trigonal RbAg₂SbS₄ (space group P3₂21, #154)
functional: r2SCAN+rVV10
total magnetic moment per atom: 0.0 μB/atom

hexagonal CsTaS₃ (space group P6₃mc, #186)
functional: r2SCAN
total magnetic moment per atom: 0.0 μB/atom

cubic Sc₆Pd₇Ga₁₆ (space group Fm3̄m, #225)
functional: r2SCAN
total magnetic moment per atom: 0.0 μB/atom

Ta4GaSi (space group P4/nbm)
functional: r2SCAN
total magnetic moment per atom: 0.0 μB/atom

tetragonal AgMg₂GaTe₄ (space group I4̄2m, #121)
functional: r2SCAN+rVV10
total magnetic moment per atom: 0.0 μB/atom

TlSe-type InGaSe₂
functional: r2SCAN
total magnetic moment per atom: 0.0 μB/atom

Sr12MgCo5Si12O42 (space group P1)
functional: r2SCAN+U
remark: the magnetic order is undecided
total magnetic moment per atom: 0.0 μB/atom

orthorhombic BaPt₂Al (space group Pmmn, #59)
functional: r2SCAN
total magnetic moment per atom: 0.0 μB/atom

monoclinic CaPb₁₆Zn₃Ti₄Nb₈O₄₈ (space group Cm, #8)
functional: r2SCAN
total magnetic moment per atom: 0.0 μB/atom

monoclinic InRe₄C₁₄O₁₄I₃ (space group C2/c, #15)
functional: r2SCAN+rVV10
total magnetic moment per atom: 0.0 μB/atom

CuCdAlTe3 (space group I-42d)
functional: r2SCAN+rVV10
total magnetic moment per atom: 0.0 μB/atom

tetragonal FeSbO₄ (space group I4₁md, #109)
functional: r2SCAN+U
total magnetic moment per atom: 0.0 μB/atom

trigonal Ag₁₈CoN₆Se₅O₁₈ (space group P3, #143)
functional: r2SCAN
total magnetic moment per atom: 0.0 μB/atom

tetragonal La₉In₄ (space group I4/m, #87)
functional: r2SCAN
remark: the magnetic order is undecided
total magnetic moment per atom: 0.1 μB/atom

monoclinic Ta₂NiSe₇ (space group C2/m, #12)
functional: r2SCAN+rVV10
total magnetic moment per atom: 0.0 μB/atom

cubic ZnHfF₆ (space group Fm3̄m, #225)
functional: r2SCAN+rVV10
total magnetic moment per atom: 0.0 μB/atom

orthorhombic Dy₃Sb₂Se (space group Immm, #71)
functional: r2SCAN+rVV10
remark: 4f moments left out
total magnetic moment per atom: 0.0 μB/atom

Nb2Cr2C3 (space group R-3m)
functional: r2SCAN+rVV10
total magnetic moment per atom: 0.0 μB/atom

Sr6Mn3FeO14 (space group Amm2)
functional: r2SCAN
remark: the magnetic order is undecided
total magnetic moment per atom: 0.3 μB/atom

orthorhombic DyCd₃ (space group Cmcm, #63)
functional: r2SCAN
remark: 4f moments left out
total magnetic moment per atom: 0.0 μB/atom

rhombohedral Sr₄NiRe₂O₁₂ (space group R3̄m, #166)
functional: r2SCAN
remark: the magnetic order is undecided
total magnetic moment per atom: 0.0 μB/atom

La2TiN3 (space group C2/c)
functional: r2SCAN
total magnetic moment per atom: 0.0 μB/atom

orthorhombic BaY₂O₄ (space group Pnma, #62)
functional: r2SCAN
total magnetic moment per atom: 0.0 μB/atom

tetragonal TaNb₄Ga₃ (space group I4/mcm, #140)
functional: r2SCAN
total magnetic moment per atom: 0.0 μB/atom

tetragonal Fe₂Co₅Ni₅ (space group P4/mmm, #123)
functional: r2SCAN
total magnetic moment per atom: 1.5 μB/atom

cubic HfZrOs₂ (space group Fm3̄m, #225)
functional: r2SCAN+rVV10
total magnetic moment per atom: 0.0 μB/atom

triclinic AgSb₇Te₁₆F₄₈ (space group P1, #1)
functional: r2SCAN+rVV10
total magnetic moment per atom: 0.0 μB/atom

monoclinic Ba₂MnO₃ (space group C2/c, #15)
functional: HSE06
total magnetic moment per atom: 0.0 μB/atom

TiAuAl2 (space group P4/mmm)
functional: r2SCAN+rVV10
total magnetic moment per atom: 0.0 μB/atom

cubic ZrP (space group Fm3̄m, #225)
functional: r2SCAN+rVV10
total magnetic moment per atom: 0.0 μB/atom

monoclinic PbNd₂Si₂S₈ (space group Cc, #9)
functional: r2SCAN
remark: 4f moments left out
total magnetic moment per atom: 0.0 μB/atom

orthorhombic KYCdSe₃ (space group Cmcm, #63)
functional: HSE06+D3
total magnetic moment per atom: 0.0 μB/atom